First-principles data

We ran r2SCAN meta-GGA on Zr5Pb2C3(01-12) (R-3m) and found that its electron work function is 3.6 eV.
We ran r2SCAN meta-GGA on the (001) surface of ThPd (Pnma) and found that its electron work function is 3.1 eV.
We ran r2SCAN meta-GGA on Fe3Pd8(112) (C2/m) and found that its electron work function is 4.7 eV.
We ran r2SCAN meta-GGA on Ni2Si3(10-13) (P63/mmc) (non-spin-polarized) and found that its electron work function is 4.5 eV.
When the (100) surface of GdNiGa2 (Cmmm) is calculated with r2SCAN meta-GGA, the electron work function is 4.2 eV.
When the (11-20) surface of Ta5Mo4Fe (R-3m) is calculated with r2SCAN meta-GGA, the electron work function is 4.6 eV.
We ran r2SCAN+rVV10 on AgCu2PTe4(102) (I-42m) and found that its electron work function is 5.3 eV.
When Cr5Si(100) (Cmmm) is calculated with r2SCAN meta-GGA, the electron work function is 4.8 eV.
We ran r2SCAN+rVV10 on ScTeSe4(110) (C2/m) and found that its electron work function is 4.9 eV.
We ran r2SCAN+rVV10 on Sc3SbS(102) (Pnma) and found that its electron work function is 3.8 eV.
We ran r2SCAN+rVV10 on the (10-12) surface of nickeline (NiAs) (P63/mmc) (no spin) and found that its electron work function is 5.1 eV.
We ran DFT (PBEsol) on Zr5RuSb3(11-22) (P63/mcm) and found that its electron work function is 3.9 eV.